Simulation summary

Zn2SiO4 in non-crystalline form, reaction Zn-O + HF → Zn-F + H-O of one molecule with one Zn-O bond, at one 2.01 Å bond picked for a low transition state, with the attacked Zn bonded to 4 O, and the leaving O to 1 Si and 3 Zn at angles of 106°, 112° and 113° to the bond, in the product
functional: r2SCAN+rVV10
remark: a learned potential made the glass; other bonds change too; the molecule falls apart with no barrier
d(Zn–O) between the attacked and leaving atoms: 3.74 Å
r(Zn_attacked–F_molecule): 1.85 Å
separation of the migrating hydrogen from the molecule-derived fluorine: 1.32 Å
distance between the leaving-group oxygen and the transferring hydrogen: 1.04 Å